First-principles data

Crystal; Space group; System; Theory; Remark; Surface energy σ [J/m2]
Mg2SnAs2; P-3m1; (0001) slab; r2SCAN+rVV10; -; 0.4
nickel dichromate (NiCr2O7); P-1; (100) slab; r2SCAN+U; -; 0.2
CuGaGeSiP4; I-4; (121) slab; r2SCAN; -; 1.1
cubic K2Sn2O3; -; (110) slab; r2SCAN+rVV10; -; 0.7
Ba2PbTiO6; Fm-3m; (331) slab; r2SCAN; -; 1.1
KYCd2Te4; P-3m1; (01-14) slab; r2SCAN+rVV10; -; 0.5
sulvanite-type copper tantalum telluride; -; (110) slab; r2SCAN+rVV10; -; 0.7
Zn8CrSn3O2N10; Pc; (120) slab, spin polarization neglected; r2SCAN; may be polar; 1.2
Ba2SrIr2O9; P6_3/mmc; (0001) slab; r2SCAN; -; 0.5
Zr3TiPt2N; Fd-3m; (111) slab; r2SCAN; -; 2.2
LiAgSe2; P2_1/c; (011) slab; r2SCAN+rVV10; may be polar; 0.4
AlSi3C3N; Pmm2; (122) slab; r2SCAN; -; 2.9